crystal & system & theory & remark & log10[k(250 °C)/s⁻¹] for the adsorbed precursor state reacting \\
\hline
amorphous HfO2 with 6.7×10¹⁴ OH/cm² & reaction [C6H6N]* + GaCl3 → Cl* + [C6H6N]GaCl2 at a full inhibitor layer of aniline (bound by aniline + OH* → C6H6N* + H2O; 4.2 per nm²), less one molecule per cell,, 1.19 nm² cell, gas at 10 Pa & transition-state theory on HSE06-D3(BJ)//r²SCAN+rVV10 & not checked against measurements; from a constrained structure, not a true saddle; one patch of a glass that a learned potential made; with estimated vibrations & 6.5 \\